Calculated properties

Within r²SCAN with half a core hole, a random O atom in amorphous multicomponent oxide with In, Ga and Zn cations in a mole ratio of 3:1:2 (in the absence of defects) (remark: such values missed their lab check; a learned potential made the glass) is found to have an O K-edge onset (σ = 0.25 Mb, 1 eV broadening, calibrated to expt. ZnO peak, avg. of 56 sites) of 531.69 eV, an O K-edge XANES onset energy (minimum across 56 sites, 0.25 Mb cross-section criterion, 1 eV broadening, energy scale aligned with the measured ZnO peak) of 530.67 eV, a highest site-resolved O K-edge NEXAFS onset (56 sites, threshold of 0.25 Mb, spectra broadened by 1 eV and calibrated to the experimental peak of ZnO) of 533.14 eV, a 1σ(E_onset) for O K-edge absorption over 56 sites of 0.52 eV, an O K-edge XANES onset at 0.25 Mb (mean of the 3 sites with 2 In and 1 Ga nearest neighbours, broadened by 1 eV, energy scale aligned to the measured ZnO peak) of 531.63 eV and a mean O K-edge NEXAFS onset of the 4 sites having 2 In, 1 Ga and 1 Zn as bonded neighbours (threshold of 0.25 Mb, spectra broadened by 1 eV and calibrated to the experimental peak of ZnO) of 531.99 eV.
An O atom (of a hydroxyl; neighbours Ga at 1.92 Å (which has 6 O), Zn at 2.03 Å (5 O), In at 2.59 Å (6 O); H at 0.984 Å; 0.98 Å from the defect) at interstitial H (charge +1; as a hydroxyl; nearest metals Ga at 2.4 Å, Zn at 2.4 Å, Zn at 2.7 Å, In at 3.0 Å and In at 3.2 Å) in amorphous multicomponent oxide with In, Ga and Zn cations in a mole ratio of 3:1:1 (broadening width 1 eV, energies corrected to reproduce the experimental peak in ZnO) was studied in LAK with a full core hole on r²SCAN geometries (remark: such values missed their lab check; a learned potential made the glass), where its oxygen K-edge photoabsorption onset (defined by σ reaching 0.25 Mb) equals 533.99 eV, its O K-edge XAS intensity-weighted average energy (IWAE, 528–548 eV) equals 539.65 eV, its E_peak (O K-edge XAS, peak 1 of 2) equals 536.2 eV and its O K-edge absorption peak energy (2nd of 2 peaks) equals 539.9 eV.
An O atom (neighbours In at 2.01 Å (which has 5 O), In at 2.04 Å (5 O), In at 2.22 Å (6 O)) in a-In-Ga-O (cation ratio In:Ga = 1:1) (no defects, quench #7, broadening = 1 eV, energy calibrated to expt. ZnO peak) was studied in r²SCAN with half a core hole (remark: such values missed their lab check; a learned potential made the glass), where its oxygen K-edge photoabsorption onset (defined by σ reaching 0.25 Mb) equals 530.77 eV, its O K-edge XAS intensity-weighted average energy (IWAE, 528–548 eV) equals 538.67 eV, its E_peak (O K-edge XAS, peak 1 of 3) equals 532.6 eV, its O K-edge absorption peak energy (2nd of 3 peaks) equals 539.1 eV and its O K-edge absorption peak energy (3rd of 3 peaks) equals 544.6 eV.
Within r²SCAN with a full core hole, an O atom (neighbours Ga at 1.85 Å (which has 4 O), In at 2.10 Å (6 O), In at 2.12 Å (5 O)) in amorphous multicomponent oxide with In, Ga and Zn cations in a mole ratio of 2:3:1 (no defects, quench #4, broadening = 1 eV, energy calibrated to expt. ZnO peak) (remark: such values missed their lab check; a learned potential made the glass) is found to have an oxygen K-edge photoabsorption onset (defined by σ reaching 0.25 Mb) of 531.76 eV, an O K-edge XAS intensity-weighted average energy (IWAE, 528–548 eV) of 538.54 eV, an E_peak (O K-edge XAS, peak 1 of 4) of 533.1 eV, an O K-edge absorption peak energy (2nd of 4 peaks) of 535.0 eV, an O K-edge absorption peak energy (3rd of 4 peaks) of 538.0 eV and a location of the 4th of 4 maxima in the O K-edge absorption cross-section of 544.9 eV.
An O atom (neighbours Ga at 1.93 Å (which has 6 O), Ga at 1.98 Å (5 O), In at 2.24 Å (6 O), In at 2.27 Å (6 O)) in a-In-Ga-O (cation ratio In:Ga = 3:1) (no defects, quench #8, broadening = 1 eV, energy calibrated to expt. ZnO peak) was studied in r²SCAN with half a core hole (remark: such values missed their lab check; a learned potential made the glass), where its oxygen K-edge photoabsorption onset (defined by σ reaching 0.25 Mb) equals 532.38 eV, its O K-edge XAS intensity-weighted average energy (IWAE, 528–548 eV) equals 539.24 eV, its E_peak (O K-edge XAS, peak 1 of 3) equals 534.5 eV, its O K-edge absorption peak energy (2nd of 3 peaks) equals 539.0 eV and its O K-edge absorption peak energy (3rd of 3 peaks) equals 541.1 eV.
An O atom (neighbours Zn at 1.97 Å (which has 4 O), Zn at 2.02 Å (4 O), Zn at 2.02 Å (4 O), In at 2.14 Å (5 O)) in a-In-Zn-O (cation ratio In:Zn = 1:5) (no defects, quench #4, broadening = 1 eV, energy calibrated to expt. ZnO peak) was studied in LAK with a full core hole on r²SCAN geometries (remark: such values missed their lab check; a learned potential made the glass), where its oxygen K-edge photoabsorption onset (defined by σ reaching 0.25 Mb) equals 531.54 eV, its O K-edge XAS intensity-weighted average energy (IWAE, 528–548 eV) equals 538.51 eV, its E_peak (O K-edge XAS, peak 1 of 3) equals 533.4 eV, its O K-edge absorption peak energy (2nd of 3 peaks) equals 536.8 eV and its O K-edge absorption peak energy (3rd of 3 peaks) equals 541.1 eV.
An O atom (neighbours Ga at 1.85 Å (which has 4 O), Ga at 1.96 Å (5 O), In at 2.13 Å (5 O)) in a-In-Ga-O (cation ratio In:Ga = 1:5) (no defects, quench #2, broadening = 1 eV, energy calibrated to expt. ZnO peak) was studied in LAK with a full core hole on r²SCAN geometries (remark: such values missed their lab check; a learned potential made the glass), where its oxygen K-edge photoabsorption onset (defined by σ reaching 0.25 Mb) equals 532.06 eV, its O K-edge XAS intensity-weighted average energy (IWAE, 528–548 eV) equals 538.86 eV, its E_peak (O K-edge XAS, peak 1 of 3) equals 533.3 eV, its O K-edge absorption peak energy (2nd of 3 peaks) equals 536.1 eV and its O K-edge absorption peak energy (3rd of 3 peaks) equals 541.0 eV.
An O atom (neighbours Ga at 1.86 Å (which has 4 O), Zn at 2.02 Å (3 O), Zn at 2.03 Å (5 O), Zn at 2.15 Å (4 O); 2.67 Å from the defect) at an O vacancy (charge 0; the missing O was bonded to 1 Ga and 3 Zn; nearest metals Zn at 1.5 Å, Ga at 1.7 Å, Zn at 2.2 Å, Zn at 2.2 Å and Zn at 3.3 Å) in a-Ga-Zn-O (cation ratio Ga:Zn = 1:2) (broadening width 1 eV, energies corrected to reproduce the experimental peak in ZnO) was studied in r²SCAN with half a core hole (remark: such values missed their lab check; a learned potential made the glass), where its oxygen K-edge photoabsorption onset (defined by σ reaching 0.25 Mb) equals 531.53 eV, its O K-edge XAS intensity-weighted average energy (IWAE, 528–548 eV) equals 538.88 eV, its E_peak (O K-edge XAS, peak 1 of 2) equals 535.6 eV and its O K-edge absorption peak energy (2nd of 2 peaks) equals 537.8 eV.
Within r²SCAN with a full core hole, an O atom (neighbours Ga at 1.90 Å (which has 4 O), Ga at 1.92 Å (4 O), Zn at 1.98 Å (4 O), In at 2.39 Å (6 O)) in melt-quenched amorphous InGaZnO4 (quench rate 3 K/ps) (no defects, quench #8, broadening = 1 eV, energy calibrated to expt. ZnO peak) (remark: such values missed their lab check; a learned potential made the glass) is found to have an oxygen K-edge photoabsorption onset (defined by σ reaching 0.25 Mb) of 533.14 eV, an O K-edge XAS intensity-weighted average energy (IWAE, 528–548 eV) of 538.54 eV, an E_peak (O K-edge XAS, peak 1 of 2) of 535.0 eV and an O K-edge absorption peak energy (2nd of 2 peaks) of 538.3 eV.
Within LAK with a full core hole on r²SCAN geometries, an O atom (neighbours Ga at 1.80 Å (which has 4 O), Ga at 1.81 Å (4 O), Zn at 1.94 Å (4 O); 2.79 Å from the defect) at an O vacancy (charge +2; the missing O was bonded to 2 Ga and 1 Zn; nearest metals Zn at 2.2 Å, Ga at 2.7 Å, Ga at 3.3 Å, Ga at 3.5 Å and Zn at 3.5 Å) in a-Ga-Zn-O (cation ratio Ga:Zn = 2:1) (broadening width 1 eV, energies corrected to reproduce the experimental peak in ZnO) (remark: such values missed their lab check; a learned potential made the glass) is found to have an oxygen K-edge photoabsorption onset (defined by σ reaching 0.25 Mb) of 532.76 eV, an O K-edge XAS intensity-weighted average energy (IWAE, 528–548 eV) of 538.86 eV, an E_peak (O K-edge XAS, peak 1 of 3) of 534.8 eV, an O K-edge absorption peak energy (2nd of 3 peaks) of 537.8 eV and an O K-edge absorption peak energy (3rd of 3 peaks) of 542.4 eV.
Within r²SCAN with half a core hole, an O atom (neighbours Zn at 1.91 Å (which has 4 O), Zn at 1.94 Å (4 O), Zn at 1.97 Å (4 O), Zn at 2.01 Å (4 O)) in a-In-Zn-O (cation ratio In:Zn = 1:2) (no defects, quench #2, broadening = 1 eV, energy calibrated to expt. ZnO peak) (remark: such values missed their lab check; a learned potential made the glass) is found to have an oxygen K-edge photoabsorption onset (defined by σ reaching 0.25 Mb) of 532.62 eV, an O K-edge XAS intensity-weighted average energy (IWAE, 528–548 eV) of 539.13 eV, an E_peak (O K-edge XAS, peak 1 of 3) of 535.3 eV, an O K-edge absorption peak energy (2nd of 3 peaks) of 537.1 eV and an O K-edge absorption peak energy (3rd of 3 peaks) of 544.4 eV.
The mean spectrum of 8 random O atoms in amorphous In-Ga-Zn oxide (In:Ga:Zn = 2:1:1) (defect-free, quenched sample 6, 1 eV broadening, energy scale calibrated to ZnO's measured peak) was studied in r²SCAN with a full core hole (remark: such values missed their lab check; a learned potential made the glass), where its oxygen K-edge photoabsorption onset (defined by σ reaching 0.25 Mb) equals 531.87 eV, its O K-edge XAS intensity-weighted average energy (IWAE, 528–548 eV) equals 538.49 eV, its E_peak (O K-edge XAS, peak 1 of 2) equals 534.2 eV and its O K-edge absorption peak energy (2nd of 2 peaks) equals 537.7 eV.
Within LAK with a full core hole on r²SCAN geometries, an O atom (neighbours Ga at 1.88 Å (which has 5 O), In at 2.08 Å (5 O), In at 2.10 Å (6 O)) in amorphous multicomponent oxide with In, Ga and Zn cations in a mole ratio of 3:2:1 (no defects, quench #8, broadening = 1 eV, energy calibrated to expt. ZnO peak) (remark: such values missed their lab check; a learned potential made the glass) is found to have an oxygen K-edge photoabsorption onset (defined by σ reaching 0.25 Mb) of 531.60 eV, an O K-edge XAS intensity-weighted average energy (IWAE, 528–548 eV) of 538.56 eV, an E_peak (O K-edge XAS, peak 1 of 4) of 533.3 eV, an O K-edge absorption peak energy (2nd of 4 peaks) of 535.6 eV, an O K-edge absorption peak energy (3rd of 4 peaks) of 537.9 eV and a location of the 4th of 4 maxima in the O K-edge absorption cross-section of 540.4 eV.
An O atom (neighbours Ga at 1.84 Å (which has 4 O), Zn at 1.90 Å (3 O), Zn at 2.13 Å (4 O), In at 2.37 Å (6 O); 3.01 Å from the defect) at an O vacancy (charge +2; the missing O was bonded to 1 In, 1 Ga and 1 Zn; nearest metals Zn at 2.4 Å, In at 2.9 Å, Ga at 3.2 Å, Ga at 3.3 Å and Ga at 3.4 Å) in amorphous In-Ga-Zn oxide (In:Ga:Zn = 1:3:2) (1 eV broadening, energy scale calibrated to ZnO's measured peak) was studied in r²SCAN with a full core hole (remark: such values missed their lab check; a learned potential made the glass), where its oxygen K-edge photoabsorption onset (defined by σ reaching 0.25 Mb) equals 532.50 eV, its O K-edge XAS intensity-weighted average energy (IWAE, 528–548 eV) equals 538.45 eV and its E_peak of the O K-edge absorption (single peak) equals 534.9 eV.
An O atom (neighbours Ga at 1.90 Å (which has 4 O), Zn at 1.99 Å (4 O), Zn at 2.07 Å (4 O), Zn at 2.10 Å (4 O); 2.2 Å from the defect) at an O vacancy (charge +2; the missing O was bonded to 2 Ga and 1 Zn; nearest metals Ga at 2.0 Å, Zn at 2.5 Å, Zn at 3.1 Å, Ga at 3.2 Å and Zn at 3.4 Å) in amorphous multicomponent oxide with In, Ga and Zn cations in a mole ratio of 1:3:6 (broadening width 1 eV, energies corrected to reproduce the experimental peak in ZnO) was studied in r²SCAN with a full core hole (remark: such values missed their lab check; a learned potential made the glass; includes a lasting rearrangement of the glass), where its oxygen K-edge photoabsorption onset (defined by σ reaching 0.25 Mb) equals 532.26 eV, its O K-edge XAS intensity-weighted average energy (IWAE, 528–548 eV) equals 538.70 eV, its E_peak (O K-edge XAS, peak 1 of 3) equals 533.8 eV, its O K-edge absorption peak energy (2nd of 3 peaks) equals 535.4 eV and its O K-edge absorption peak energy (3rd of 3 peaks) equals 545.5 eV.
Within r²SCAN with a full core hole, an O atom (neighbours Ga at 1.83 Å (which has 4 O), Ga at 1.90 Å (4 O), Zn at 1.95 Å (4 O)) in a-Ga-Zn-O (cation ratio Ga:Zn = 5:1) (no defects, quench #7, broadening = 1 eV, energy calibrated to expt. ZnO peak) (remark: such values missed their lab check; a learned potential made the glass) is found to have an oxygen K-edge photoabsorption onset (defined by σ reaching 0.25 Mb) of 532.68 eV, an O K-edge XAS intensity-weighted average energy (IWAE, 528–548 eV) of 538.76 eV and an E_peak of the O K-edge absorption (single peak) of 537.8 eV.
An O atom (neighbours Zn at 2.19 Å (which has 6 O), In at 2.19 Å (6 O), In at 2.22 Å (6 O), In at 2.27 Å (6 O)) in amorphous In-Ga-Zn oxide (In:Ga:Zn = 5:1:6) (defect-free, quenched sample 7, 1 eV broadening, energy scale calibrated to ZnO's measured peak) was studied in r²SCAN with half a core hole (remark: such values missed their lab check; a learned potential made the glass), where its oxygen K-edge photoabsorption onset (defined by σ reaching 0.25 Mb) equals 531.26 eV, its O K-edge XAS intensity-weighted average energy (IWAE, 528–548 eV) equals 538.15 eV, its E_peak (O K-edge XAS, peak 1 of 2) equals 533.2 eV and its O K-edge absorption peak energy (2nd of 2 peaks) equals 538.5 eV.
An O atom (neighbours Ga at 1.84 Å (which has 4 O), In at 2.11 Å (5 O), In at 2.22 Å (5 O)) in amorphous multicomponent oxide with In, Ga and Zn cations in a mole ratio of 2:2:1 (no defects, quench #6, broadening = 1 eV, energy calibrated to expt. ZnO peak) was studied in LAK with a full core hole on r²SCAN geometries (remark: such values missed their lab check; a learned potential made the glass), where its oxygen K-edge photoabsorption onset (defined by σ reaching 0.25 Mb) equals 531.66 eV, its O K-edge XAS intensity-weighted average energy (IWAE, 528–548 eV) equals 538.19 eV, its E_peak (O K-edge XAS, peak 1 of 3) equals 533.9 eV, its O K-edge absorption peak energy (2nd of 3 peaks) equals 537.6 eV and its O K-edge absorption peak energy (3rd of 3 peaks) equals 544.2 eV.
Within r²SCAN with a full core hole, an O atom (neighbours Zn at 1.96 Å (which has 5 O), In at 2.12 Å (6 O), In at 2.17 Å (6 O), In at 2.42 Å (6 O)) in amorphous In-Zn oxide (In:Zn = 2:1) (defect-free, quenched sample 8, 1 eV broadening, energy scale calibrated to ZnO's measured peak) (remark: such values missed their lab check; a learned potential made the glass) is found to have an oxygen K-edge photoabsorption onset (defined by σ reaching 0.25 Mb) of 531.39 eV, an O K-edge XAS intensity-weighted average energy (IWAE, 528–548 eV) of 538.47 eV, an E_peak (O K-edge XAS, peak 1 of 4) of 533.2 eV, an O K-edge absorption peak energy (2nd of 4 peaks) of 535.8 eV, an O K-edge absorption peak energy (3rd of 4 peaks) of 539.9 eV and a location of the 4th of 4 maxima in the O K-edge absorption cross-section of 544.4 eV.
Within r²SCAN with a full core hole, the mean spectrum of 8 random O atoms in amorphous multicomponent oxide with In, Ga and Zn cations in a mole ratio of 2:1:3 (no defects, quench #4, broadening = 1 eV, energy calibrated to expt. ZnO peak) (remark: such values missed their lab check; a learned potential made the glass) is found to have an oxygen K-edge photoabsorption onset (defined by σ reaching 0.25 Mb) of 531.64 eV, an O K-edge XAS intensity-weighted average energy (IWAE, 528–548 eV) of 538.35 eV, an E_peak (O K-edge XAS, peak 1 of 2) of 533.2 eV and an O K-edge absorption peak energy (2nd of 2 peaks) of 537.4 eV.
An O atom (of a hydroxyl; neighbours Ga at 1.95 Å (which has 5 O), Ga at 2.03 Å (6 O), In at 2.32 Å (5 O); H at 0.994 Å; 0.99 Å from the defect) at interstitial H (charge +1; as a hydroxyl; nearest metals Ga at 2.5 Å, Ga at 2.6 Å, Ga at 2.6 Å, In at 2.8 Å and In at 2.9 Å) in a-In-Ga-O (cation ratio In:Ga = 2:1) (broadening width 1 eV, energies corrected to reproduce the experimental peak in ZnO) was studied in r²SCAN with a full core hole (remark: such values missed their lab check; a learned potential made the glass), where its oxygen K-edge photoabsorption onset (defined by σ reaching 0.25 Mb) equals 534.40 eV, its O K-edge XAS intensity-weighted average energy (IWAE, 528–548 eV) equals 539.89 eV, its E_peak (O K-edge XAS, peak 1 of 3) equals 536.3 eV, its O K-edge absorption peak energy (2nd of 3 peaks) equals 540.1 eV and its O K-edge absorption peak energy (3rd of 3 peaks) equals 541.7 eV.
Within r²SCAN with a full core hole, an O atom (neighbours Ga at 1.84 Å (which has 4 O), Ga at 1.85 Å (4 O), Ga at 1.87 Å (4 O)) in amorphous multicomponent oxide with In, Ga and Zn cations in a mole ratio of 1:4:1 (no defects, quench #3, broadening = 1 eV, energy calibrated to expt. ZnO peak) (remark: such values missed their lab check; a learned potential made the glass) is found to have an oxygen K-edge photoabsorption onset (defined by σ reaching 0.25 Mb) of 533.63 eV, an O K-edge XAS intensity-weighted average energy (IWAE, 528–548 eV) of 539.12 eV, an E_peak (O K-edge XAS, peak 1 of 2) of 535.6 eV and an O K-edge absorption peak energy (2nd of 2 peaks) of 538.9 eV.
Within r²SCAN with a full core hole, an O atom (neighbours Ga at 1.78 Å (which has 4 O), Ga at 1.79 Å (4 O); 3.12 Å from the defect) at an O vacancy (charge +2; the missing O was bonded to 2 In and 1 Ga; nearest metals In at 2.2 Å, In at 2.3 Å, Ga at 2.8 Å, Ga at 3.3 Å and Ga at 3.5 Å) in a-In-Ga-O (cation ratio In:Ga = 1:2) (broadening width 1 eV, energies corrected to reproduce the experimental peak in ZnO) (remark: such values missed their lab check; a learned potential made the glass; includes a lasting rearrangement of the glass) is found to have an oxygen K-edge photoabsorption onset (defined by σ reaching 0.25 Mb) of 531.93 eV, an O K-edge XAS intensity-weighted average energy (IWAE, 528–548 eV) of 538.56 eV, an E_peak (O K-edge XAS, peak 1 of 3) of 534.4 eV, an O K-edge absorption peak energy (2nd of 3 peaks) of 537.5 eV and an O K-edge absorption peak energy (3rd of 3 peaks) of 546.6 eV.
An O atom (neighbours Ga at 1.91 Å (which has 4 O), In at 2.11 Å (5 O), In at 2.26 Å (6 O), In at 2.30 Å (6 O)) in amorphous multicomponent oxide with In, Ga and Zn cations in a mole ratio of 10:1:1 (no defects, quench #6, broadening = 1 eV, energy calibrated to expt. ZnO peak) was studied in r²SCAN with a full core hole (remark: such values missed their lab check; a learned potential made the glass), where its oxygen K-edge photoabsorption onset (defined by σ reaching 0.25 Mb) equals 532.05 eV, its O K-edge XAS intensity-weighted average energy (IWAE, 528–548 eV) equals 538.41 eV, its E_peak (O K-edge XAS, peak 1 of 2) equals 533.8 eV and its O K-edge absorption peak energy (2nd of 2 peaks) equals 537.8 eV.
Within LAK with a full core hole on r²SCAN geometries, an O atom (neighbours Zn at 2.03 Å (which has 4 O), In at 2.15 Å (6 O), In at 2.15 Å (6 O), In at 2.39 Å (6 O)) in a-In-Zn-O (cation ratio In:Zn = 5:1) (no defects, quench #4, broadening = 1 eV, energy calibrated to expt. ZnO peak) (remark: such values missed their lab check; a learned potential made the glass) is found to have an oxygen K-edge photoabsorption onset (defined by σ reaching 0.25 Mb) of 531.32 eV, an O K-edge XAS intensity-weighted average energy (IWAE, 528–548 eV) of 538.05 eV, an E_peak (O K-edge XAS, peak 1 of 2) of 532.9 eV and an O K-edge absorption peak energy (2nd of 2 peaks) of 537.2 eV.
An O atom (neighbours Zn at 2.00 Å (which has 4 O), Zn at 2.02 Å (4 O), In at 2.21 Å (5 O), In at 2.34 Å (6 O)) in amorphous In-Ga-Zn oxide (In:Ga:Zn = 1:1:4) (defect-free, quenched sample 5, 1 eV broadening, energy scale calibrated to ZnO's measured peak) was studied in r²SCAN with half a core hole (remark: such values missed their lab check; a learned potential made the glass), where its oxygen K-edge photoabsorption onset (defined by σ reaching 0.25 Mb) equals 531.48 eV, its O K-edge XAS intensity-weighted average energy (IWAE, 528–548 eV) equals 538.18 eV, its E_peak (O K-edge XAS, peak 1 of 2) equals 533.3 eV and its O K-edge absorption peak energy (2nd of 2 peaks) equals 536.8 eV.
Within r²SCAN with half a core hole, an O atom (neighbours Ga at 1.83 Å (which has 4 O), Zn at 1.99 Å (4 O), Zn at 2.02 Å (4 O), Zn at 2.27 Å (5 O)) in a-Ga-Zn-O (cation ratio Ga:Zn = 1:5) (no defects, quench #6, broadening = 1 eV, energy calibrated to expt. ZnO peak) (remark: such values missed their lab check; a learned potential made the glass) is found to have an oxygen K-edge photoabsorption onset (defined by σ reaching 0.25 Mb) of 531.65 eV, an O K-edge XAS intensity-weighted average energy (IWAE, 528–548 eV) of 538.90 eV, an E_peak (O K-edge XAS, peak 1 of 2) of 537.7 eV and an O K-edge absorption peak energy (2nd of 2 peaks) of 540.0 eV.
The mean spectrum of 8 random O atoms in amorphous multicomponent oxide with In, Ga and Zn cations in a mole ratio of 1:1:2 (no defects, quench #7, broadening = 1 eV, energy calibrated to expt. ZnO peak) was studied in r²SCAN with half a core hole (remark: such values missed their lab check; a learned potential made the glass), where its oxygen K-edge photoabsorption onset (defined by σ reaching 0.25 Mb) equals 531.93 eV, its O K-edge XAS intensity-weighted average energy (IWAE, 528–548 eV) equals 538.97 eV, its E_peak (O K-edge XAS, peak 1 of 2) equals 534.8 eV and its O K-edge absorption peak energy (2nd of 2 peaks) equals 537.9 eV.
An O atom (neighbours Ga at 1.86 Å (which has 4 O), Ga at 1.90 Å (4 O), Ga at 1.90 Å (4 O)) in amorphous Ga-Zn oxide (Ga:Zn = 1:1) (defect-free, quenched sample 3, 1 eV broadening, energy scale calibrated to ZnO's measured peak) was studied in r²SCAN with a full core hole (remark: such values missed their lab check; a learned potential made the glass), where its oxygen K-edge photoabsorption onset (defined by σ reaching 0.25 Mb) equals 533.08 eV, its O K-edge XAS intensity-weighted average energy (IWAE, 528–548 eV) equals 538.66 eV, its E_peak (O K-edge XAS, peak 1 of 2) equals 535.3 eV and its O K-edge absorption peak energy (2nd of 2 peaks) equals 537.9 eV.
Within LAK with a full core hole on r²SCAN geometries, an O atom (neighbours Ga at 1.82 Å (which has 4 O), Ga at 1.91 Å (4 O), Ga at 2.00 Å (5 O)) in amorphous form of Ga2O3 (no defects, quench #5, broadening = 1 eV, energy calibrated to expt. ZnO peak) (remark: such values missed their lab check; a learned potential made the glass) is found to have an oxygen K-edge photoabsorption onset (defined by σ reaching 0.25 Mb) of 532.27 eV, an O K-edge XAS intensity-weighted average energy (IWAE, 528–548 eV) of 538.90 eV, an E_peak (O K-edge XAS, peak 1 of 3) of 533.9 eV, an O K-edge absorption peak energy (2nd of 3 peaks) of 537.9 eV and an O K-edge absorption peak energy (3rd of 3 peaks) of 542.5 eV.
The O atom (of those within 4 Å) whose 1s level changes most at an O vacancy (charge +2) in amorphous multicomponent oxide with In, Ga and Zn cations in a mole ratio of 4:1:1 was studied in LAK with a full core hole on r²SCAN geometries (remark: such values missed their lab check; a learned potential made the glass; some sites include a lasting rearrangement of the glass), where its mean O K-edge absorption onset over the 5 sites bonded to 3 In (cross-section threshold 0.25 Mb, 1 eV broadening, calibrated to the measured ZnO peak) equals 530.94 eV, its mean O K-edge absorption onset over the 6 sites bonded to 4 In (cross-section threshold 0.25 Mb, 1 eV broadening, calibrated to the measured ZnO peak) equals 531.25 eV, its mean O K-edge NEXAFS onset of the 4 sites having 1 In, 1 Ga and 1 Zn as bonded neighbours (threshold of 0.25 Mb, spectra broadened by 1 eV and calibrated to the experimental peak of ZnO) equals 531.50 eV, its O K-edge XAS centroid (528–548 eV, 1 eV broadening, calibrated to the measured ZnO peak, averaged over 31 sites) equals 538.29 eV, its centre of gravity of the oxygen K-edge X-ray absorption from 528 to 548 eV, with 1 eV broadening and the energy scale set by the measured ZnO peak, smallest of 31 site values equals 537.84 eV and its normalized first moment of the O K-edge XAS over 528–548 eV (1 eV broadening, energy axis aligned to the experimental ZnO peak, highest of 31 sites) equals 538.89 eV.